* La11Ni4Ag9 (space group Cmmm): r2SCAN+rVV10 elongation ratio of the Wulff shape 1.02, Wulff shape flatness 1.055, percentage of total facet area from the dominant form in the equilibrium morphology 25 %, area-averaged γ of the equilibrium crystal shape (ECS) 1.07 J/m², formation energy of a 5 nm nanoparticle -0.053 eV atom⁻¹, Wulff shape sphericity Ψ 0.95
* Ca4LaTe5 (space group I4/mmm): r2SCAN+rVV10 elongation ratio of the Wulff shape 1, Wulff shape flatness 1.06, area-averaged γ of the equilibrium crystal shape (ECS) 0.48 J/m², formation energy of a 5 nm nanoparticle -1.747 eV atom⁻¹, Wulff shape sphericity Ψ 0.81
* Sc3GaO (space group #221): r2SCAN meta-GGA elongation ratio of the Wulff shape 1, Wulff shape flatness 1, percentage of total facet area from the dominant form in the equilibrium morphology 51 %, area-averaged γ of the equilibrium crystal shape (ECS) 1.327 J/m², formation energy of a 5 nm nanoparticle -1.466 eV atom⁻¹, Wulff shape sphericity Ψ 0.94
* BaRh2Si9 (space group #15): r2SCAN meta-GGA elongation ratio of the Wulff shape 1.029, Wulff shape flatness 1.1, percentage of total facet area from the dominant form in the equilibrium morphology 17 %, area-averaged γ of the equilibrium crystal shape (ECS) 1.18 J/m², formation energy of a 5 nm nanoparticle -0.231 eV atom⁻¹, Wulff shape sphericity Ψ 0.96
* MnGa2F6 (space group #15): r2SCAN+U (remark: with most of the surface rearranged) elongation ratio of the Wulff shape 1.2, Wulff shape flatness 1.17, percentage of total facet area from the dominant form in the equilibrium morphology 22 %, area-averaged γ of the equilibrium crystal shape (ECS) 0.49 J/m², formation energy of a 5 nm nanoparticle -2.625 eV atom⁻¹, Wulff shape sphericity Ψ 0.93
* TiTa4W3 (space group #47): r2SCAN meta-GGA elongation ratio of the Wulff shape 1, Wulff shape flatness 1.017, area-averaged γ of the equilibrium crystal shape (ECS) 2.89 J/m², formation energy of a 5 nm nanoparticle 0.329 eV atom⁻¹, Wulff shape sphericity Ψ 0.94
* ordered CdGe0.5Si0.5As2 (space group #82): r2SCAN+rVV10 elongation ratio of the Wulff shape 1, Wulff shape flatness 1.02, percentage of total facet area from the dominant form in the equilibrium morphology 37 %, area-averaged γ of the equilibrium crystal shape (ECS) 0.78 J/m², formation energy of a 5 nm nanoparticle -0.011 eV atom⁻¹, Wulff shape sphericity Ψ 0.95
* Hf2Zr3N4 (space group #164): r2SCAN+rVV10 elongation ratio of the Wulff shape 1, Wulff shape flatness 1, area-averaged γ of the equilibrium crystal shape (ECS) 1.96 J/m², formation energy of a 5 nm nanoparticle -1.578 eV atom⁻¹, Wulff shape sphericity Ψ 0.84
* MnPd6Bi (space group #123): r2SCAN meta-GGA elongation ratio of the Wulff shape 1, Wulff shape flatness 1.13, area-averaged γ of the equilibrium crystal shape (ECS) 1.268 J/m², formation energy of a 5 nm nanoparticle -0.143 eV atom⁻¹, Wulff shape sphericity Ψ 0.93
* Na2UW2O10 (space group #2): r2SCAN meta-GGA elongation ratio of the Wulff shape 1.037, Wulff shape flatness 1.43, percentage of total facet area from the dominant form in the equilibrium morphology 26 %, area-averaged γ of the equilibrium crystal shape (ECS) 0.47 J/m², formation energy of a 5 nm nanoparticle -2.559 eV atom⁻¹, Wulff shape sphericity Ψ 0.90
* Mn2ZrSe6 (space group #164): r2SCAN+rVV10 elongation ratio of the Wulff shape 1, Wulff shape flatness 3.45, percentage of total facet area from the dominant form in the equilibrium morphology 51 %, area-averaged γ of the equilibrium crystal shape (ECS) 0.37 J/m², formation energy of a 5 nm nanoparticle -0.876 eV atom⁻¹, Wulff shape sphericity Ψ 0.73
* Y5Ir2Au (space group #140): r2SCAN meta-GGA elongation ratio of the Wulff shape 1, Wulff shape flatness 1.29, percentage of total facet area from the dominant form in the equilibrium morphology 22 %, area-averaged γ of the equilibrium crystal shape (ECS) 1.11 J/m², formation energy of a 5 nm nanoparticle -0.598 eV atom⁻¹, Wulff shape sphericity Ψ 0.95
* ScTiNi2Sn2 (space group #160): r2SCAN meta-GGA elongation ratio of the Wulff shape 1, Wulff shape flatness 1.069, percentage of total facet area from the dominant form in the equilibrium morphology 23 %, area-averaged γ of the equilibrium crystal shape (ECS) 1.63 J/m², formation energy of a 5 nm nanoparticle -0.377 eV atom⁻¹, Wulff shape sphericity Ψ 0.96
* SmZnGe (space group P63/mmc): r2SCAN meta-GGA elongation ratio of the Wulff shape 1, Wulff shape flatness 1.064, area-averaged γ of the equilibrium crystal shape (ECS) 1.21 J/m², formation energy of a 5 nm nanoparticle -0.599 eV atom⁻¹, Wulff shape sphericity Ψ 0.93
* GdBN2 (space group #167): r2SCAN meta-GGA elongation ratio of the Wulff shape 1, Wulff shape flatness 1.48, percentage of total facet area from the dominant form in the equilibrium morphology 28 %, area-averaged γ of the equilibrium crystal shape (ECS) 1.70 J/m², formation energy of a 5 nm nanoparticle -1.433 eV atom⁻¹, Wulff shape sphericity Ψ 0.94
* La2GdO3 (space group #164): r2SCAN meta-GGA elongation ratio of the Wulff shape 1, Wulff shape flatness 1.02, area-averaged γ of the equilibrium crystal shape (ECS) 0.954 J/m², formation energy of a 5 nm nanoparticle -2.920 eV atom⁻¹, Wulff shape sphericity Ψ 0.93
* TiRh5 (space group #65): r2SCAN meta-GGA elongation ratio of the Wulff shape 1.01, Wulff shape flatness 1.1, area-averaged γ of the equilibrium crystal shape (ECS) 2.373 J/m², formation energy of a 5 nm nanoparticle -0.175 eV atom⁻¹, Wulff shape sphericity Ψ 0.94
* Ti2AsTe2 (space group #166): r2SCAN+rVV10 elongation ratio of the Wulff shape 1, Wulff shape flatness 3.68, percentage of total facet area from the dominant form in the equilibrium morphology 64 %, area-averaged γ of the equilibrium crystal shape (ECS) 0.39 J/m², formation energy of a 5 nm nanoparticle -0.836 eV atom⁻¹, Wulff shape sphericity Ψ 0.69
* AgHg2BSe4 (space group #82): r2SCAN+rVV10 elongation ratio of the Wulff shape 1, Wulff shape flatness 1.2, percentage of total facet area from the dominant form in the equilibrium morphology 80 %, area-averaged γ of the equilibrium crystal shape (ECS) 0.32 J/m², formation energy of a 5 nm nanoparticle -0.099 eV atom⁻¹, Wulff shape sphericity Ψ 0.90
* Y3BiO6 (space group #148): r2SCAN meta-GGA elongation ratio of the Wulff shape 1.022, Wulff shape flatness 1, area-averaged γ of the equilibrium crystal shape (ECS) 0.94 J/m², formation energy of a 5 nm nanoparticle -3.029 eV atom⁻¹, Wulff shape sphericity Ψ 0.94
* CaSn3 (space group Pm-3m): r2SCAN+rVV10 elongation ratio of the Wulff shape 1, Wulff shape flatness 1, area-averaged γ of the equilibrium crystal shape (ECS) 0.676 J/m², formation energy of a 5 nm nanoparticle -0.271 eV atom⁻¹, Wulff shape sphericity Ψ 0.96
* Tl3LaO6 (space group P21/m): r2SCAN meta-GGA elongation ratio of the Wulff shape 1.1, Wulff shape flatness 1, percentage of total facet area from the dominant form in the equilibrium morphology 30 %, area-averaged γ of the equilibrium crystal shape (ECS) 0.81 J/m², formation energy of a 5 nm nanoparticle -1.389 eV atom⁻¹, Wulff shape sphericity Ψ 0.91
* Nb10Ge7 (space group #162): r2SCAN meta-GGA elongation ratio of the Wulff shape 1, Wulff shape flatness 1.1, percentage of total facet area from the dominant form in the equilibrium morphology 17.5 %, area-averaged γ of the equilibrium crystal shape (ECS) 1.93 J/m², formation energy of a 5 nm nanoparticle -0.271 eV atom⁻¹, Wulff shape sphericity Ψ 0.98
* CaRhO3 (space group #63): r2SCAN meta-GGA elongation ratio of the Wulff shape 1.12, Wulff shape flatness 1.12, percentage of total facet area from the dominant form in the equilibrium morphology 44 %, area-averaged γ of the equilibrium crystal shape (ECS) 1.295 J/m², formation energy of a 5 nm nanoparticle -1.796 eV atom⁻¹, Wulff shape sphericity Ψ 0.88